DFT results

r2SCAN meta-GGA predicts that V2OF5 [P1] has a calculated band gap of 0.65 eV. optB86b-vdW gives Y4P3 [#166] a calculated band gap of 0.00 eV.